Computed values

1. trigonal Zr₃Pt₂AuAl₃ (space group P31m), V_{Au}⁰, supercell size: 54 atoms, reference: pure elements: BLYP (remark: doubtful: it includes the strain energy of another functional's geometry) formation energy E_f 1.80 eV
2. Ca3Zn (space group Cmcm), neutral B interstitial, 24-atom cell, Ca-rich: HSE06 (remark: doubtful: it includes the strain energy of another functional's geometry) formation energy E_f 1.15 eV
3. In5AlP3As3 (space group P1), neutral In vacancy (site 3 of 5), 24-atom cell, from the pure elements: TM (remark: doubtful: it includes the strain energy of another functional's geometry) formation energy E_f 3.67 eV
4. Sr3CaZn2 (space group P4/mmm), neutral N interstitial, 24-atom cell, from the pure elements: r2SCAN+SOC formation energy E_f -2.07 eV